Compound & Symmetry & System & Functional & Result \\
\hline
NbFePtPd & I-4m2, No. 119 & on the lattice of VFePtPd & mBEEF & theoretical band-gap energy 0.00 eV \\
BeInAlS4 & I-4 & - & r²SCAN+rVV10 & electron effective mass m* 0.29 m_e \\